Calculated properties

crystal, symmetry, theory, remark, highest optical phonon frequency at Γ [cm^-1]
trigonal Mg2BeBr6, #162, r2SCAN+rVV10, without LO-TO splitting, 339
orthorhombic Cd(SCN)2, #58, DFT-r2SCAN, without LO-TO splitting, 2212
orthorhombic BiMoSbO6, #29, DFT-r2SCAN, without LO-TO splitting, 965
cubic KBiF6, #206, r2SCAN+rVV10, without LO-TO splitting, 568
Li4(BH4)Cl3, P63cm, DFT-r2SCAN, without LO-TO splitting, 2492
tetragonal Cu2ZnHfTe4, #111, DFT-PBE, without LO-TO splitting, 205
CsNaPbF6, F-43m, DFT-r2SCAN, without LO-TO splitting, 512
PdPtP4, P21/c, r2SCAN+rVV10, without LO-TO splitting, 516
monoclinic Li3TlCl6, #12, r2SCAN+rVV10, without LO-TO splitting, 324
orthorhombic CsPbI3, #63, r2SCAN+rVV10, without LO-TO splitting, 110
hexagonal NaSnAs, #186, r2SCAN+rVV10, without LO-TO splitting, 227
wurtzite-stannite Cu2MgSiS4, -, DFT-r2SCAN, without LO-TO splitting, 515